First-principles data

Compound	System	Method	Remark	d_Ru-O [angstrom]	min. Ru-Ru bond distance [angstrom]	d$_{max}$(Ru–Ru) [angstrom]	Ru–C bond length to the adsorbate [angstrom]	Ru–W bond length to the adsorbate [angstrom]
Ru(0001), with a quarter layer of O in hcp hollows (2×2)	surface Ru atom (bonded to O and 9 Ru, and to 2 C and W of the adsorbate; 0.9 Å below the adsorbate-free surface's top heavy atom) beside reacted W(CO)6 (split into C5O5W (on Ru) and CO (on Ru)), coverage 0.99 per nm²	r2SCAN+rVV10	other products may be lower	2.04	2.64	2.83	2.30	2.84